Computed values

alpha-quartz SiO2 (P3221), interstitial Si, net spin 0 μB at charge +2 and 1 μB at charge +1, in a metastable form at charge +1 by HISS (remark: one vibration describes it poorly; such values missed their lab check) => Huang Rhys factor (charge +2, from the geometry of charge +1) 54, effective phonon energy (charge +2, along the +2/+1 configuration coordinate) 21 meV, Huang Rhys factor (charge +1, from the geometry of charge +2) 100, effective phonon energy (charge +1, along the +2/+1 configuration coordinate) 17 meV, emission width at 0 K (electron capture at charge +2) 0.55 eV, emission width at 0 K (hole capture at charge +1) 0.50 eV
non-crystalline HfO₂ with 6.7 surface OH groups per square nanometer, reaction O-H* + MoO2Cl2 → O-MoO2Cl* + HCl at a full inhibitor layer of ethanol (bound by EtOH + OH* → C2H5O* + H2O; 5.9 per nm²), lateral cell area: 1.19 nm² by optB88-vdW//r2SCAN+rVV10 (remark: not checked against measurements; a surface atom is drawn up, over an unknown barrier; one patch of a glass that a learned potential made; the separated products may be too high) => reaction energy (from the separated reactants to the separated products) 0.62 eV
H-terminated Si(111) (one H per surface Si atom), etch step (*Si)SiI3 + HF(g) + H2O(g) → *SiH + H2O(g) + SiI3F(g) (HF breaking the last Si-Si back bond, with H2O as the proton's relay), periodic slab with a lateral area of 1.15 nm² by r2SCAN+rVV10 (remark: the saddle covers only part of the step; so low a frequency is only rough) => lower bound on the transition state's imaginary frequency 106 cm-1
a-InGaZnO₄ (low density, 5.53 g/cc), O atom (bonded to 1 In and 2 Zn at 1.87 to 2.08 Å), defect-free, melt-quenched sample 8 by HSE06 on r2SCAN geometries (remark: such values missed their lab check; a learned potential made the glass) => quadrupole coupling C_Q of ¹⁷O 4.59 MHz
zinc-blende GaP (F-43m), interstitial Si, charge +2, no free-carrier scattering by HSE06 (partly with r2SCAN force constants) + T-matrix and Boltzmann transport (remark: the same calculation in r2SCAN missed its lab check on dopants that give free carriers; the defect's scattering is probably a little low; from a small supercell, whose images affect the defect strongly) => lattice thermal conductivity at 300 K (1e17 defects/cm³) 114 W/(m K), lattice thermal conductivity at 300 K (1e18 defects/cm³) 112 W/(m K), lattice thermal conductivity at 300 K (1e19 defects/cm³) 98.7 W/(m K), lattice thermal conductivity at 300 K (1e20 defects/cm³) 58.8 W/(m K), lattice thermal conductivity at 300 K (1e21 defects/cm³) 26.6 W/(m K)
bare Mo(110) surface, ordered monolayer of the alkyne C8H6 (R-C≡CH → RCC* + ½ H2, R = phenyl), 4.09 molecules/nm², 2 per cell by rev-vdW-DF2 => mean number of bonds to the surface 6 per molecule, mean bond length from the molecule's C to the surface's Mo 2.22 Å
a Si dangling bond (backed by two Si and one Ge) near the interface of HfO2/SiO2 on Si0.75Ge0.25(001) strained to Si, 0.4 Å into the Si0.75Ge0.25 from interface 1, the upper (001) face of Si0.75Ge0.25 against SiO2, total charge 0, reaction: Si-H → bare Si + H on a nearby anion by HISS + transition-state theory with a kT/h prefactor (remark: one path at one site in one model; the same calculation in HSE06 missed its lab check) => log10 of the zero-point-corrected forward rate per second (at 125 °C) -22.5, log10 of the zero-point-corrected forward rate per second (at 400 °C) -7.8, log10 of the zero-point-corrected reverse rate per second (at 125 °C) 9.0, log10 of the zero-point-corrected reverse rate per second (at 400 °C) 10.8
clean (101̄0) surface of AlN, O atom (bonded to C) of intact adsorbed CO, adsorption density 1.08 nm⁻² by HSE06 ΔSCF on r2SCAN+rVV10 geometries (remark: not checked against measurements; less sure, as electrons probably drifted into a level that the hole pulls down) => core-level O 1s binding-energy shift (relative to O bonded to C in gaseous CO) -3.08 eV
zirconium nitride (ZrN) (Fm3̄m, cubic), Pt diffusion by exchange with a vacancy, substitutional on the N site, paired with V_N by RPBE on r2SCAN geometries (remark: not checked against measurements; activation energies built on it missed their lab check) => migration barrier (in all three dimensions) 3.15 eV, top of the highest hop in which the guest moves (above the lowest guest-vacancy pair) 2.76 eV
TiO₂ in the rutile structure with Al on 2 of the Ti sites and 1 O site left vacant in 16 formula units, configuration: lowest energy found, film: (110) pseudomorphic on IrO₂, space group: Cm, axes: ideal rutile with a ≤ b, single domain, 0 K, fixed strain by PBEsol (remark: the same calculation in r2SCAN+rVV10 missed its lab check; the rutile cell can't hold a distortion that may lower it; for one orientation of the dopants; the cell is polar, so this may be a frozen ferroelectric's response; undoped rutile TiO2 comes out much too soft) => permittivity between fields of ±1 MV/cm (normal to the film) 48.7, polarization induced by 1 MV/cm (normal to the film, in the stiffer sense) 4.18 μC/cm², energy density stored at 1 MV/cm (normal to the film, in the stiffer sense) 2.06 J/cm³
B3 AlAs, Ti-for-Al substitution (Ti_Al), defects of charge +1 at 1 × 10²⁰ cm⁻³, no scattering by free electrons or holes by r2SCAN + T-matrix and Boltzmann transport (remark: this method missed its lab check on dopants that give free carriers; the defect's scattering is probably a little low) => mean phonon-defect scattering rate (0.5 THz) 0.026 ns⁻¹, mean phonon-defect scattering rate (1 THz) 0.47 ns⁻¹, mean phonon-defect scattering rate (1.5 THz) 2.9 ns⁻¹, mean phonon-defect scattering rate (2 THz) 13 ns⁻¹, mean phonon-defect scattering rate (3 THz) 58 ns⁻¹, mean phonon-defect scattering rate (4 THz) 50 ns⁻¹
gas-phase ion-pair dissociation e⁻ + RuOCl₄ → RuCl₄⁺ + O⁻ + e⁻ by ωB97M-V//ωB97X-D3(BJ) (remark: not checked against measurements; unsure, as CCSD(T) disagrees) => thermochemical threshold energy at 0 K 11.26 eV
aqueous cleavage of the Hf-O bond of Hf(OH)3-OAl(OH)2(H2O) (a cluster model of doped or mixed HfO2) by HF2⁻, 3 additional explicit water molecules, 1 M etchant, pathway in which the metal first binds the incoming group by B3LYP-D4/C-PCM (remark: this method missed its lab check; the metal has fewer neighbors than in many solids, so may react far more easily than its film; the metal may hold too few waters; ωB97M-V's barriers on metals are below measured ones; forms with a further bridge, which can be much lower, were left out) => Gibbs energy rise at 25 °C (between the two points that set ωB97M-V's barrier) 46.8 kJ/mol
gas-phase reaction Al(CH3CH(CH3)O)(CH3)2 + HOSiH2OSiH2OH → Al(OSiH2OSiH2OH)(CH3CH(CH3)O)(CH3) + CH4, second reactant: a molecular model of a pair of neighbouring silanols; surface modeled: silica by ωB97M-V//ωB97X-D3(BJ) (remark: not checked against measurements; a proton relay through the neighboring OH wasn't searched, and can be far lower) => activation enthalpy at 298 K (from separated reactants, singlet path) -55.7 kJ/mol
Pd (Fm3̄m, cubic), H interstitial defect (Hᵢ), a further low-energy defect structure, 6 Pd adjacent to the H atom, which lies 1.96 Å from the closest ideal Pd site by r2SCAN (remark: run without spin, though r2SCAN would give the crystal moments) => Bader charge of H -0.04 e, Bader volume of H 2.6 Å³
bulk SiGe (F-43m) in which 3.12% of the germanium sites are occupied by thallium (impurity density 7.3×10²⁰ cm⁻³), ordered alloy phase, periodic dopants in the neutral charge state, undoped r2SCAN lattice vectors, spin-orbit effects omitted by TASK on r2SCAN geometries (remark: not checked against measurements) => shift of the valence band edge on doping (aligned at the host's cores) 0.209 eV, spectral weight kept by the valence band edge 88 %, share of the valence band edge on Tl 6.9 %, shift of the conduction band edge on doping (aligned at the host's cores) 0.057 eV, spectral weight kept by the conduction band edge 98 %, share of the conduction band edge on Tl 1.2 %